DFT results

Task: estimate the r²SCAN ΔSCF on r²SCAN+rVV10 geometries result for an N atom (in C9H17N2O3Zr; bonded to 2 C and Zr, and to Zr of the surface; one of 2 alike) of the adsorbed product of the step O-Zr(C5H5)(NMe2)2* + O3 → O-Zr(NMe2)2(C5H5O3)* (earlier: ZrCp(NMe2)3 binds at O-H and loses NMe2 as HNMe2) on hydroxylated monoclinic ZrO2(-111), with 4.5 bridging OH per nm² (coverage 0.75 per nm²) (remark: not checked against measurements; the product may have lower forms).
Answer: core-level N 1s binding-energy shift (relative to N bonded to 2 C and Zr in gaseous ZrCp(NMe2)3, a mean over 3 such atoms) -0.22 eV, initial-state part of the N 1s shift (relative to N bonded to 2 C and Zr in gaseous ZrCp(NMe2)3, a mean over 3 such atoms) 0.79 eV and final-state (screening) part of the N 1s shift (relative to N bonded to 2 C and Zr in gaseous ZrCp(NMe2)3, a mean over 3 such atoms) -1.01 eV

Q: What does DD-r²SCAN + one-dimensional multiphonon theory with HSE06 coupling give for an Au-on-Ga substitution (AuGa) in monoclinic gallium oxide (on Ga bonded to 6 O at 2.00 Å on average, magnetization 1 μB per cell at charge -1 and 0 μB per cell at charge -2) (remark: it has rearranged away from the named sites; one vibration describes it poorly; such values missed their lab check badly, and real capture can be far faster)?
A: The direct multiphonon capture cross-section at 300 K (electron capture at charge -1) is 3.3e-20 cm².

Q: What does LAK on r²SCAN geometries give for 3C-SiC (F-43m) with V on 1.56% of the Si sites (7.6×10²⁰ cm⁻³) (periodic array of neutral dopants, at the undoped r2SCAN lattice, site symmetry -42m, no spin-orbit coupling) (remark: not checked against measurements; another form is close in energy, and other methods may prefer it)?
A: The mean energy of the majority-spin V d level in the conduction band (above the valence band edge) is 3.16 eV, the bottom of the majority-spin V d level in the conduction band (above the valence band edge) is 2.52 eV, the top of the majority-spin V d level in the conduction band (above the valence band edge) is 3.93 eV, the filling of the majority-spin V d level in the conduction band is 0.0 % and the share on V of the majority-spin V d level in the conduction band is 44 %.

Q: What does r2SCAN give for a Ga atom (bonded to 5 O at 1.86 to 2.06 Å) (the lower in coupling of 2 such) in amorphous oxide of In and Ga in the atomic ratio 1:2 (sample 8, generated by quenching, no defect introduced) (remark: such values missed their lab check; a learned potential made the glass)?
A: The quadrupole coupling C_Q of ⁷¹Ga is -14.6 MHz and the field-gradient asymmetry η is 0.40.